{"formula": "Ir₄SbAs₃Te₄", "sg": "No. 1", "xc": "HSE06", "mixing enthalpy with respect to Pca21 IrAsTe and Pca21 IrSbTe [meV per atom]": 20.36}